Calculated properties

rutile TiO₂, film orientation: (001), biaxial strain: -2%, space group: P42/mnm, axes: ideal rutile cell with a ≤ b; GGA-PBEsol (remark: the same calculation in PBEsol on the r2SCAN+rVV10 structure missed its lab check); aa component of the electronic dielectric tensor: 7.56; bb component of the electronic dielectric tensor: 7.56; ε^∞_cc: 8.71
SrZrO₃ with the perovskite structure, coherent (001) layer, biaxial misfit strain um = +3%, Pnma phase, pseudo-cubic axes ordered a ≤ b; PBEsol on r2SCAN+rVV10 geometries (remark: this method missed its lab check); aa component of the electronic dielectric tensor: 4.70; bb component of the electronic dielectric tensor: 4.70; ε^∞_cc: 4.65
Sr₃Zr₂O₇ in the Ruddlesden-Popper structure, (001) film at +2% biaxial strain, space group Cmc21, the ideal Ruddlesden-Popper cell's axes a ≤ b; PBEsol on r2SCAN+rVV10 geometries (remark: this method missed its lab check); aa component of the electronic dielectric tensor: 4.37; bb component of the electronic dielectric tensor: 4.37; ε^∞_cc: 4.32
a (001) superlattice of rock-salt MgO and BeO, 2 and 1 cation planes in turn, stress-free, space group Cmc21, pseudocubic axes a ≤ b; DFT-LDA (remark: the same calculation in PBEsol on the r2SCAN+rVV10 structure missed its lab check; the rock-salt cell is probably only metastable; functionals give different forms of the rock-salt cell; functionals give different space groups); aa component of the electronic dielectric tensor: 3.15; bb component of the electronic dielectric tensor: 3.15; ε^∞_cc: 3.22
TiO₂ (anatase, 8 f.u.) with Be on 1 of the Ti sites and F on 2 of the O sites, lowest in energy of the arrangements tried, cell shape and volume relaxed, space group P1, parent anatase cell axes with a ≤ b; DFT-LDA (remark: the same calculation in PBEsol on the r2SCAN+rVV10 structure missed its lab check); aa component of the electronic dielectric tensor: 6.10; bb component of the electronic dielectric tensor: 5.60; ε^∞_cc: 5.47
rutile TiO₂, (101)-oriented film fully strained on RhO₂, P21/c symmetry, axes of the ideal rutile cell; DFT-LDA (remark: the same calculation in PBEsol on the r2SCAN+rVV10 structure missed its lab check); aa component of the electronic dielectric tensor: 7.66; bb component of the electronic dielectric tensor: 7.41; ε^∞_cc: 8.80
Ba₃Ti₂O₇ in the Ruddlesden-Popper structure, pseudomorphic (001) layer, in-plane strain εxx = εyy = -2%, I4/mmm, indexed on the ideal RP cell with b ≥ a; DFT-LDA (remark: the same calculation in PBEsol on the r2SCAN+rVV10 structure missed its lab check); aa component of the electronic dielectric tensor: 5.89; bb component of the electronic dielectric tensor: 5.89; ε^∞_cc: 5.45
(111) SrTiO₃/CaZrO₃ perovskite SL, 1 and 1 cation planes in turn, stress-free, space group Pc, pseudocubic axes a ≤ b ≤ c; PBEsol on r2SCAN+rVV10 geometries (remark: this method missed its lab check); aa component of the electronic dielectric tensor: 5.36; bb component of the electronic dielectric tensor: 5.38; ε^∞_cc: 5.38
rutile TiO₂, (101) film strained 25% of the way to the lattice of SnO2, space group P1, the ideal rutile cell's axes; PBEsol on r2SCAN+rVV10 geometries (remark: this method missed its lab check; its symmetry isn't settled); aa component of the electronic dielectric tensor: 7.20; bb component of the electronic dielectric tensor: 7.21; ε^∞_cc: 8.82
CaTiO₃ with the perovskite structure, space group Pnma, zero stress, pseudocubic axes with a ≤ b ≤ c; r2SCAN+rVV10 (remark: not checked against measurements; from finite fields, so perhaps 2-3% low); aa component of the electronic dielectric tensor: 5.57; bb component of the electronic dielectric tensor: 5.61; ε^∞_cc: 5.61
rutile TiO₂ with 1 Ti replaced by Zr in a supercell of 8 formula units, (110) film at +2% biaxial strain, space group Cm, the ideal rutile cell's axes a ≤ b; DFT-LDA (remark: the same calculation in PBEsol on the r2SCAN+rVV10 structure missed its lab check; for one orientation of the dopants; its symmetry isn't settled); aa component of the electronic dielectric tensor: 6.61; bb component of the electronic dielectric tensor: 6.61; ε^∞_cc: 7.95
(001)-oriented TiO₂/HfO₂ superlattice in the rutile structure, 1 and 3 cation planes in turn, stress-free, space group Cmmm, the ideal rutile cell's axes a ≤ b; PBEsol on r2SCAN+rVV10 geometries (remark: this method missed its lab check); aa component of the electronic dielectric tensor: 5.19; bb component of the electronic dielectric tensor: 5.19; ε^∞_cc: 5.86
a (111) superlattice of perovskite SrTiO3 and SrHfO3, 2 and 2 cation planes in turn, stress-free, space group Pc, pseudocubic axes a ≤ b ≤ c; DFT-LDA (remark: the same calculation in PBEsol on the r2SCAN+rVV10 structure missed its lab check); aa component of the electronic dielectric tensor: 5.27; bb component of the electronic dielectric tensor: 5.29; ε^∞_cc: 5.29
rutile TiO₂ with 1 Ti replaced by Si in a supercell of 8 formula units, (101) film coherently strained to MoO₂, space group P1, axes of the ideal rutile cell; PBEsol on r2SCAN+rVV10 geometries (remark: this method missed its lab check); aa component of the electronic dielectric tensor: 5.68; bb component of the electronic dielectric tensor: 5.87; ε^∞_cc: 7.62
BaSnO₃ with the perovskite structure, (001) film at 0% biaxial strain, space group Pm-3m, pseudocubic axes a ≤ b; PBEsol on r2SCAN+rVV10 geometries (remark: this method missed its lab check); aa component of the electronic dielectric tensor: 4.95; bb component of the electronic dielectric tensor: 4.95; ε^∞_cc: 4.95
Ba₂HfO₄ in the Ruddlesden-Popper structure, pseudomorphic (001) layer, in-plane strain εxx = εyy = 0%, I4/mmm, indexed on the ideal RP cell with b ≥ a; PBEsol on r2SCAN+rVV10 geometries (remark: this method missed its lab check); aa component of the electronic dielectric tensor: 4.40; bb component of the electronic dielectric tensor: 4.40; ε^∞_cc: 4.52
Ruddlesden-Popper Ca3Hf2O7, (001) film at +2% biaxial strain, space group Cmc21, the ideal Ruddlesden-Popper cell's axes a ≤ b; DFT-LDA (remark: the same calculation in PBEsol on the r2SCAN+rVV10 structure missed its lab check); aa component of the electronic dielectric tensor: 4.26; bb component of the electronic dielectric tensor: 4.26; ε^∞_cc: 4.14
perovskite SrTiO₃:Ba (4 Ba_Sr per 8 f.u.), one quasi-random cell, (001) film clamped to the lattice of LaNiO3, space group P42mc, pseudocubic axes a ≤ b; PBEsol on r2SCAN+rVV10 geometries (remark: this method missed its lab check; functionals give different forms of the perovskite cell; for one orientation of the dopants); aa component of the electronic dielectric tensor: 5.96; bb component of the electronic dielectric tensor: 5.96; ε^∞_cc: 5.00
LaScO₃ with the perovskite structure, coherent (001) layer, biaxial misfit strain um = 0%, Pnma phase, pseudo-cubic axes ordered a ≤ b; GGA-PBEsol (remark: the same calculation in PBEsol on the r2SCAN+rVV10 structure missed its lab check); aa component of the electronic dielectric tensor: 5.13; bb component of the electronic dielectric tensor: 4.97; ε^∞_cc: 5.13
LaAlO₃ with the perovskite structure, (110)-oriented film under 0% biaxial strain, space group C2/c, pseudocubic setting with a ≤ b; DFT-LDA (remark: the same calculation in PBEsol on the r2SCAN+rVV10 structure missed its lab check; its symmetry isn't settled); aa component of the electronic dielectric tensor: 4.75; bb component of the electronic dielectric tensor: 4.75; ε^∞_cc: 4.77
rutile TiO₂, (101)-oriented film fully strained on RuO₂, P21/c symmetry, axes of the ideal rutile cell; GGA-PBEsol (remark: the same calculation in PBEsol on the r2SCAN+rVV10 structure missed its lab check); aa component of the electronic dielectric tensor: 7.58; bb component of the electronic dielectric tensor: 7.33; ε^∞_cc: 8.78
anatase TiO₂:Ga,H (1 Ga replacing Ti, 1 interstitial H, 8-formula-unit cell), lowest in energy of the arrangements tried, cell shape and volume relaxed, space group P1, parent anatase cell axes with a ≤ b; PBEsol on r2SCAN+rVV10 geometries (remark: this method missed its lab check); aa component of the electronic dielectric tensor: 6.51; bb component of the electronic dielectric tensor: 6.29; ε^∞_cc: 5.78
anatase TiO2 with 1 Ba for Ti and 2 Ta for Ti in 8 formula units, lowest arrangement found, stress-free, space group P2, the ideal anatase cell's axes a ≤ b; PBEsol on r2SCAN+rVV10 geometries (remark: this method missed its lab check); aa component of the electronic dielectric tensor: 5.45; bb component of the electronic dielectric tensor: 5.45; ε^∞_cc: 5.03
rutile-phase TiO₂ containing 2 Al in place of Ti and 1 vacant O site per 8 formula units, most stable candidate in the search, +1% biaxially strained (100) layer with P1 symmetry, rutile prototype axes; DFT-LDA (remark: the same calculation in PBEsol on the r2SCAN+rVV10 structure missed its lab check); aa component of the electronic dielectric tensor: 5.57; bb component of the electronic dielectric tensor: 5.69; ε^∞_cc: 6.55